Calculated properties

Calculations on Sc2HfN2 (Immm, no. 71) with DFT-LDA yield a ΔHf of -1.87 eV atom⁻¹.